Task: estimate the r2SCAN with spin–orbit coupling result for ThGa₂ in I4₁/amd (remark: The undoped crystal's own electrons and holes change the coefficient by 10 μV/K or more up to 10²⁰ per cm³ at 300 K, up to 10²⁰ at 600 K and up to 10²¹ at 900 K, and the second set's often at heavier doping and lower temperature too. Those values hang on the overlap, and on giving electrons and holes the same relaxation time. r2SCAN can close a real gap. HSE06 gives these bands no gap).
Answer: relaxation-time-normalized electrical conductivity of the undoped crystal at 300 K 29 ×10¹⁸ per Ω m s, relaxation-time-normalized electrical conductivity of the undoped crystal at 600 K 57 ×10¹⁸ per Ω m s and relaxation-time-normalized electrical conductivity of the undoped crystal at 900 K 84 ×10¹⁸ per Ω m s